Calculated properties

Compound; Space group; Case; Theory; Remark; Result
Mn2RhB2; Cmmm, orthorhombic; +1.5% [010]/[001] shear strain; r2SCAN-L; -; "density of states N(E) averaged over approximately EF ± 0.2 eV 0.467 states/eV per atom; spin polarization near EF -5.97 %; largest local magnetic moment (spin contribution) 2.868 μ_B"
Pt2AgGa; P4/mmm; -; PET-OMat-S (machine-learned potential); without LO-TO splitting; top zone-centre optical mode 223 cm⁻¹
TaPt; P4/mmm; -; DFT-PBEsol; -; compression modulus 272 GPa
Al7NP6; I-4m2, tetragonal; -; r2SCAN+rVV10; -; cell volume per atom 18.6 Å³/atom
HfTi2N2; Immm, orthorhombic; external pressure of 7.5 GPa; PBEsol+DMFT; -; "long-time d-shell moment in the paramagnet (maximum over sites) 0.072 μ_B; maximum short-time (τ = 0) d-shell moment 1.503 μ_B; quasiparticle mass renormalization 1.134"
V6RhNi; Pm-3, cubic; -; DFT-PBEsol; -; compression modulus 227 GPa
SbAlO3; R3m, rhombohedral; -; HSE06+BSE; -; real part of the complex refractive index at 589 nm with excitonic effects 2.405
Ca2SeH2; P-3m1, trigonal; -; optB88-vdW; -; lowest optical phonon frequency at Γ (imaginary shown as negative) 146.5 cm⁻¹